Computed values

At the PET-OMat-S (machine-learned potential) level, YbGd2In3 (space group P-3m1) (remark: doubtful: the cell and its end members may not have kept one structure) shows an alloy formation enthalpy from the Pm-3m parent compounds YbIn and GdIn of -0.328 meV per atom.